crystal & space group & case & functional & remark & result \\
\hline
TiCpCl adsorbed on Al-terminated Al3Ti(110) & - & - & r2SCAN+rVV10//rev-vdW-DF2 & the same calculation in rev-vdW-DF2 missed its lab check & ΔE$_{form}$ (ref. Ti(s), CH$_4$(g), HCl(g), H$_2$(g)) 2.90 eV \\
loss of OH from Lu(OH)$_3$ to give Lu(OH)$_2$ in the gas phase & - & - & r2SCAN-D4//ωB97X-D3(BJ) & not checked against measurements & dissociation energy at 0 K 5.02 eV \\
rhombohedral Al$_5$Mo & R$\bar{3}$c, No. 167 & aluminum–molybdenum divacancy & r2SCAN & not checked against measurements; uses lower magnetic states in which it wasn't relaxed & complex binding energy (positive = bound) for Al vacancy and Mo vacancy 0.11 eV \\
Co at the (11-21)[1-100] symmetric tilt grain boundary in hcp Ru & - & substituting on the most compressed Ru site, one solute atom per 0.84 nm² & r2SCAN & this method missed its lab check & solute binding energy relative to a substitutional site in bulk Ru, negative if bound -0.13 eV \\